Computed values

When a Zn atom (bonded to 4 O at 1.88 to 2.07 Å) in amorphous In-Ga-Zn oxide (In:Ga:Zn = 1:3:2) (defect-free, quenched sample 5) is calculated with r2SCAN (remark: such values missed their lab check; a learned potential made the glass; the sign means little, as η is near 1), the electric quadrupole interaction constant C_Q(⁶⁷Zn) is -31.7 MHz and the electric field gradient asymmetry parameter is 0.98.
We ran transition-state theory on ωB97M-V//r²SCAN+rVV10 on the reaction O-[C4H12NSi]* + Ru(EtCp)2 → O-Ru(EtCp)* + [C4H12NSi]EtCp (Ru(EtCp)2 = bis(ethylcyclopentadienyl)ruthenium) at a full inhibitor layer of bis(dimethylamino)dimethylsilane (bound by SiMe2(NMe2)2 + H* → SiC4H12N* + C2H7N; 2.1 per nm²), less one molecule per cell, on non-crystalline SiO2 with 4.1 surface OH groups per square nanometer (1.45 nm² periodic slab, gas held at 10 Pa) (remark: not checked against measurements; a higher saddle may lie on the way; an unconfirmed saddle; one patch of a glass that a learned potential made; the reference layer relaxed to a lower form; the slab has a lower form; with estimated vibrations) and found that its log10 of the first-order rate constant for reaction of the adsorbed species, in s⁻¹, at 250 °C is -29.2.